Si(001)-(2×1)-Cl surface with the in-plane lattice strained +1.5% from its unstrained value, reaction GeH4(g) + Cl* → H* + GeH3Cl(g) (exchange with a surface group; the two bonds swap partners) at a surface Si atom, 2.44 nm² cell; transition-state theory on rev-vdW-DF2//r²SCAN+rVV10 (remark: not checked against measurements); decadic logarithm of the rate per available site in 1/s, from the gas phase over the barrier, at 1 Torr and 400 °C: -7.5; decadic logarithm of the rate per available site in 1/s, from the gas phase over the barrier, at 1 Torr and 600 °C: -5.0; decadic logarithm of the rate per available site in 1/s, from the gas phase over the barrier, at 1 Torr and 800 °C: -3.4; decadic logarithm of the rate per available site in 1/s, from the gas phase over the barrier, at 1 Torr and 1000 °C: -2.3
decomposition of adsorbed MoO(NH3)Cl4 to adsorbed MoOCl4 and NH3 over the Mo/N-terminated (001) surface of β-Mo2N; optB88-vdW//rev-vdW-DF2 (remark: this method puts whole depositions too far uphill; the program warned about an electronic state); reaction energy for separately adsorbed reactants and products: -1.37 eV